{"formula": "Ta-doped (10-13)[1-210] symmetric tilt grain boundary in hcp Ru", "case": "substituting for Ru, 2.25 solute atoms per nm²", "xc": "r2SCAN", "shortest tantalum-ruthenium distance [Å]": 2.70, "q_Bader(Ta solute) [e]": 1.42, "expansion normal to the boundary relative to the clean boundary [Å]": 0.05}